Computed values

With PBE, we obtain for trigonal lanthanum yttrium vanadium oxide (LaYV$_2$O$_6$) (space group P-3m1, #164) (ferromagnetic) a net magnetization of 0.37 μB per atom.
With PBE, we obtain for rhombohedral Gd-Zn compound Gd$_2$Zn$_{17}$ (space group R-3m, #166) a net magnetization of 0.74 μB per atom.
With PBE, we obtain for monoclinic bismuth vanadium telluride (BiVTe$_4$) (space group C2/m, #12) a net magnetization of 0.22 μB per atom.
With PBEsol, we obtain for orthorhombic vanadium tantalum oxide (VTaO$_4$) (space group Cmmm, #65) (P = 5 GPa) a net magnetization of 0.32 μB per atom.
With WC, we obtain for tulameenite (FePt$_2$Cu) (remark: not the ground state) a net magnetization of 0.99 μB per atom.
Calculations on tetragonal CsTiICl$_2$ (space group P4/mmm, #123) (uniaxial ε_[100] = -2.25%, ε$_⊥$ = 0) with revPBE yield a net magnetization of 0.40 μB per atom.
Calculations on RbK₂MnO₃ (space group No. 12) with PBE+U yield a net magnetization of 0.00 μB per atom.
In the lab, MnPt3 (Cu3Au type, Pm-3m) at ambient pressure shows a saturation moment per atom of 1.01 μB (0 K, ordered state). With LDA, we obtain for L12 MnPt$_3$ (P = 6 GPa) a net magnetization of 1.01 μB per atom.
Calculations on corundum V2O3 (space group R-3c) (at 15 GPa) with PBE+rVV10L+U yield a net magnetization of 0.80 μB per atom.
With PBE, we obtain for monoclinic Fe-Co-Ni compound FeCo$_2$Ni$_3$ (space group C2/m, #12) a net magnetization of 1.31 μB per atom.
With rev-vdW-DF2, we obtain for MoVSe4 (space group P-6m2) a net magnetization of 0.14 μB per atom.
Calculations on cubic ruthenium oxide (Ru$_3$O$_4$) (space group Fd-3m, #227) with LDA+U yield a net magnetization of 0.09 μB per atom.